DFT results

DFT (r2SCAN) gives Ba2PPt8 (Amm2) a C44 of 48.1 GPa, a C55 of 62.5 GPa and a C66 of 69.0 GPa.

DFT (r2SCAN) predicts that AgAs4Ge2Si (Fmm2) has a C11 of 86.3 GPa, a C12 of 51.2 GPa, a C13 of 32.9 GPa, a C22 of 116 GPa, a C23 of 64.1 GPa and a C33 of 69.7 GPa.

r²SCAN+rVV10 predicts that Cu2SeSnTe3Zn (Cm) has a C44 of 33.7 GPa, a C55 of 33.9 GPa, a C66 of 15.1 GPa, a C15 of -0.5 GPa, a C25 of 0.1 GPa and a C35 of 0.1 GPa.

DFT (r2SCAN) gives Au2La4O9 (Pbcn) a C44 of 43.9 GPa, a C55 of 39.7 GPa and a C66 of 44.0 GPa.

r²SCAN+rVV10 gives NaCl-type praseodymium arsenide a C11 of 183 GPa, a C12 of 21.9 GPa and a C44 of 36.3 GPa.

DFT (r2SCAN) predicts that CFe2GeY (Cmcm) has a C11 of 212 GPa, a C12 of 91.4 GPa, a C13 of 106 GPa, a C22 of 245 GPa, a C23 of 58.2 GPa and a C33 of 255 GPa.

DFT (r2SCAN) gives SmCu2In (Fm-3m) a C11 of 141 GPa, a C12 of 65.7 GPa and a C44 of 40.2 GPa.

r²SCAN+U predicts that CaLaTi2O6 (Pc) has a C44 of 91.1 GPa, a C55 of 91.3 GPa, a C66 of 93.1 GPa, a C15 of 12.0 GPa, a C25 of -8.5 GPa and a C35 of -2.5 GPa.